Calculated properties

Pt9Cu2In (#123) was studied in GGA-PBEsol, where its average DOS within approximately ±0.4 eV of the Fermi level equals 0.831 states/eV per atom.
Within GGA-PBEsol, nitrogen on the oxygen site (N_O) (next to 3 Ga) in ScInGa2O6 (#8) (1 out of 18) is found to have a net spin magnetisation per cell of 1 μ_B and a largest local spin magnetic moment μ_spin of 0.680 μ_B.
A neutral carbon vacancy (V_C) in Hf4Ti2CN5 (#156) (48-atom host supercell, chemical potentials taken from the elemental phases) was studied in PET-MAD-S 1.6 (machine-learned potential), where its formation enthalpy equals 2.2 eV.
A neutral palladium vacancy (V_Pd) (site 5 of 5) in TiPd14Sn (#123) (32-atom host supercell, chemical potentials taken from the elemental phases) was studied in r²SCAN, where its formation enthalpy equals 1.3 eV.
Within PET-OMat-S+D3(BJ) (machine-learned potential), boron on the gallium site (B_Ga) (site 5 of 5) in Ga5AlAsSb5 (#6) (1 out of 20) is found to have a substitution energy of 2.0 eV.
Within r²SCAN, neutral copper on the yttrium site (Cu_Y) in YPt2Cu (#123) (32-atom host supercell, chemical potentials taken from the elemental phases) (remark: doubtful) is found to have a formation enthalpy of 2.9 eV.
Within r²SCAN, HfNi2Si2 (#139) is found to have a lattice constant a of 3.723 Å and a unit cell dimension c of 9.627 Å.
a (11-20)-oriented aluminium diboride surface (#191) (6.0-Å-thick slab) was studied in r²SCAN, where its E_surf equals 2.2 J/m².
Within PET-OMat-S+D3(BJ) (machine-learned potential), a neutral hydrogen interstitial (H_i) in LuSBr (#59) (24-atom host supercell, chemical potentials taken from the elemental phases) is found to have a formation enthalpy of 1.6 eV.
Within optB88-vdW, a (010)-oriented KHO surface (#14) (3.9-Å-thick slab) is found to have a calculated direct band gap of 3.661 eV.
Fluorine on the oxygen site (F_O) in cubic cadmium peroxide (#205) (1 out of 16) was studied in BLYP+D3(BJ) (remark: doubtful: it includes the strain energy of another functional's geometry), where its substitution energy equals -1.4 eV.
a (110)-oriented TaW5Mo4 surface (#123) (8.9-Å-thick slab) was studied in rev-vdW-DF2, where its average DOS within approximately ±0.2 eV of the Fermi level equals 0.819 states/eV per atom.
Ca2Mg3InZn8 (P-4m2) was studied in PET-MAD-S 1.6 (machine-learned potential), where its E_f equals -0.2 eV per atom.
Phosphorus on the oxygen site (P_O) (5-fold site) in Ba2LaNbO6 (#12) (1 out of 24) was studied in HISS, where its calculated energy gap between occupied and unoccupied states equals 1.912 eV, its net spin magnetisation per cell equals 1 μ_B and its largest local spin magnetic moment μ_spin equals 0.526 μ_B.
The (101) surface of Sr2Pd (I4/mcm) (7.6 Å film) was studied in HSE (remark: doubtful: it includes the strain energy of another functional's geometry), where its E_surf equals 0.5 J/m².
Tellurium on the iodine site (Te_I) (site 2 of 2) in Na5BrI4 (#139) (1 out of 12) was studied in HSE, where its calculated largest energy gap near the Fermi level equals 2.489 eV, its calculated energy gap between occupied and unoccupied states equals 1.213 eV, its net spin magnetisation per cell equals 1 μ_B and its largest local spin magnetic moment μ_spin equals 0.638 μ_B.
ZrTi4Fe5 (#123) was studied in HSE, where its average DOS within approximately ±0.4 eV of the Fermi level equals 0.154 states/eV per atom.
Within r2SCAN+SOC, lead on the antimony site (Pb_Sb) in BaSrAgSb (#216) (1 out of 8) (remark: doubtful) is found to have a substitution energy of 1.1 eV.
Within r2SCAN+rVV10, a (11-20)-oriented CoAu2CuSn4 surface (#156) (10.3-Å-thick slab) is found to have a calculated Eg of 0.0 eV.
a (010)-oriented In3GaP3Sb surface (#38) (12.5-Å-thick slab) was studied in HSE, where its calculated Eg equals 0.7 eV.
a (11-20)-oriented BaLaTe2 surface (#166) (4.6-Å-thick slab) was studied in HSE (remark: doubtful: it includes the strain energy of another functional's geometry), where its E_surf equals 0.6 J/m².
SrCo3Rh2P2 (#8) was studied in vdW-DF3-opt2, where its average DOS within approximately ±0.4 eV of the Fermi level equals 0.989 states/eV per atom.
Within r2SCAN+D3(BJ)-ATM, Ti3WSi8 (#21) is found to have an average DOS within approximately ±0.4 eV of the Fermi level of 0.317 states/eV per atom.
Ta6Ru5Rh (C2/m) was studied in PET-OMAD-S (machine-learned potential), where its E_f equals -0.4 eV per atom.
Titanium on the tantalum site (Ti_Ta) in TaPd2 (#71) (1 out of 9) was studied in optB88-vdW, where its average DOS within approximately ±0.4 eV of the Fermi level equals 0.607 states/eV per atom.
Molybdenum on the zirconium site (Mo_Zr) (next to 3 N) in Zr3CN (#160) (1 out of 21) was studied in r2SCAN+D3(BJ), where its substitution energy equals 1.9 eV.
A neutral carbon vacancy (V_C) (site 4 of 4) in M-carbon (C) (32-atom host supercell, chemical potentials taken from the elemental phases) was studied in AIREBO (force field), where its formation enthalpy equals 5.9 eV.
Bismuth on the germanium site (Bi_Ge) in stannite-type CZGeS (1 out of 4) was studied in r²SCAN, where its calculated largest energy gap near the Fermi level equals 0.509 eV and its calculated energy gap between occupied and unoccupied states equals 0.000 eV. Measurements on undoped Cu2ZnGeS4 (stannite, I-42m) find a band gap of 2.25 eV (300 K, direct).
La2Zn2CdGa2 (#12) was studied in SevenNet-0 (machine-learned potential), where its E_f equals -0.5 eV per atom.
Sn4SeS3 (Cm) was studied in M06-SX, where its median photon energy of the optical transitions equals 3.289 eV.
Within r2SCAN+rVV10, Ba3FeO4 (#167) is found to have a largest local spin magnetic moment μ_spin of 3.212 μ_B.
Within TASK, Ta substituting for W in Sr2CaWN4 (Pmn21) (1 in 4) is found to have a net spin magnetisation per cell of 1 μ_B and a largest local spin magnetic moment μ_spin of 0.299 μ_B.